DFT results

DFT-PBEsol predicts that HfTaCN (Pmn21) has a calculated band gap of 0.00 eV.
DFT-PBEsol gives Co2IrTa (No. 123) an elastic Debye temperature θD of 455.3 K.
GFN1-xTB (tight binding) predicts that GaB3N3P (Pmm2) (at 2 GPa) has an average volume per atom of 10.9 Å³ per atom.
PBE+D3(BJ) predicts that ordered In0.5Ga0.5Se (No. 164) (-2.4% (0001) biaxial strain) has a lowest zone-centre optic mode frequency (negative when imaginary) of 15.95 cm⁻¹.
DFT-PBE predicts that NiDyGe2 (No. 71) has a formation energy of -0.71 eV atom⁻¹.
DFT (LDA) gives NiIrSi2 (No. 31) (remark: doubtful: it includes the strain energy of another functional's geometry) a formation energy of -0.66 eV atom⁻¹.
DFT-r2SCAN predicts that Ga5BAs6 (P3m1) has a K0 of 78 GPa.
PBE+D3(BJ) predicts that cubic CsO4Cl (F-43m) (+1% uniaxial strain along [110], other dimensions held) has an electron effective mass m* of 0.57 m0.